First-principles data

DFT (r2SCAN) predicts that La6Ni6Au6Sn11Sb (No. 35) has a lattice parameter along the a axis of 6.465 Å, a lattice parameter b of 19.47 Å and a lattice parameter c of 10.48 Å.
PET-OMat-S (machine-learned potential) gives CuAlSSe(010) (No. 9) (15.3 Å thick film) a specific surface energy of 0.4 J m-2.
DFT (r2SCAN) gives Br(Se) in Sc2S2Se (No. 71) (sublattice concentration 1/7) (remark: doubtful) a ΔE_sub of 0.1 eV.
PET-OMat-S (machine-learned potential) predicts that Sr3In4Ge2(110) (No. 12) (12.9 Å thick film) has a specific surface energy of 0.6 J m-2.
DFT (PBEsol) gives Ti5Ni3 (Im-3m) a bulk elastic modulus of 154 GPa.
r²SCAN+rVV10 predicts that Mn(Fe) in FeNi6Ge (No. 123) (sublattice concentration 1/4) (remark: doubtful: it includes the strain energy of another functional's geometry) has a ΔE_sub of -0.4 eV.
HISS predicts that Zr2TiN(11-20) (No. 194) (4.8 Å thick film) has a workfunction of 3.0 eV.
DFT (r2SCAN) predicts that a (0001) film of Co3Zn2Ge2 (about 13 Å thick (on the ordered crystal's own axes), with Hg for the outermost Zn) has a N(E) within ~0.2 eV of E_F of 0.654 states/eV per atom.
hybrid DFT (HSE06) gives V3Ga2(100) (No. 127) (6.5 Å thick film) a calculated energy band gap of 0.0 eV.
r²SCAN+rVV10 gives Bi substituting for Te (site 4 of 4) in Ge8SSe3Te4 (Pm) (1 in 8) a lattice parameter along the a axis of 8.406 Å, a lattice parameter b of 4.026 Å, a lattice parameter c of 11.77 Å, a mean dopant-site bond length (CN = 6) of 2.974 Å and an atomic volume change ΔΩ/Ω_0 of -0.381 %.
DFT (PBEsol) predicts that neutral v(V) in CsVI3 (No. 194) (30-site supercell) (remark: not the ground state) has a net spin magnetic moment per cell of 13 μ_B and a largest local magnetic moment (spin contribution) of 2.466 μ_B.
HSE03 predicts that Hf5C4N(110) (No. 87) (10.3 Å thick film) has a N(E) within ~0.2 eV of E_F of 0.130 states/eV per atom.
DFT (PBEsol) gives NiCu2Sn4(010) (No. 12) (8.2 Å thick film) a workfunction of 4.5 eV.
HSE03 predicts that NbPd14Au (No. 123) has a N(E) within ~0.4 eV of E_F of 0.762 states/eV per atom.
DFT (r2SCAN) predicts that HgZn7S7Te (Pm) has a lattice parameter along the a axis of 6.806 Å, a lattice parameter b of 3.911 Å and a lattice parameter c of 12.85 Å.
HSEsol gives Nb8Fe(001) (No. 69) (6.8 Å thick film) a magnetic moment per atom of 0.2 μB per atom.
DFT-LDA predicts that the (110) surface of Co4PtAl5 (P4/mmm) (7.9 Å film) has a magnetic moment per atom of 0.0 μB per atom.
DFT (r2SCAN) predicts that neutral V(S) (next to 1 Ta) in a sheet of TaSnPtS6 (27-atom cell, μ_i = μ_i(pure element)) (remark: doubtful: it includes the strain energy of another functional's geometry) has a formation energy E_f of 1.7 eV.
DFT (r2SCAN) gives CaAg2GeSi (No. 107) a N(E) within ~0.2 eV of E_F of 0.274 states/eV per atom.
r²SCAN+rVV10 gives Cr substituting for Ti in TiS (P63/mmc) (1 in 18) (remark: doubtful: the cells may be in different spin or electronic states, so their differences needn't come from the stated change) a ΔE_sub of 1.7 eV.
DFT (r2SCAN) gives Si substituting for Al in TiTa2AlC2 (P63/mmc) (1 in 8) a lattice parameter along the a axis of 3.080 Å, a lattice parameter c of 18.74 Å, a mean dopant-site bond length (CN = 12) of 2.936 Å and an atomic volume change ΔΩ/Ω_0 of -0.589 %.
DFT (PBEsol) gives ThCr2Si2-type BaRu2As2 (No. 139) a formation energy per atom of -0.7 eV atom⁻¹.
optB88-vdW predicts that As substituting for Te (next to 3 Cd and 1 Hg) in Cd5HgSe4Te2 (Cm) (1 in 6) has a calculated HOMO-LUMO gap of 0.000 eV.
HSE12s gives BaSr2In3(110) (No. 123) (8.6 Å thick film) a calculated energy band gap of 0.0 eV.